First-principles data

SrPuO2Cl (space group P21/m) | r2SCAN meta-GGA | magnetization M 1.00 μ_B/atom